DFT results

## thermal ALD of Ru on Ru(10-15) using RuO<sub>4</sub> and N<sub>2</sub>H<sub>4</sub>, doses: 10 Pa for 2 s then 100 Pa for 10 s, with 5 s purges
a mean-field microkinetic model on RPBE//rev-vdW-DF2 (worse than guessing on published processes) results
remark: this model missed its lab check; every site acts as a step edge in the model; self-limited growth
net Ru gain per ALD cycle at a substrate temperature of 200 °C: 0.80 atoms/nm²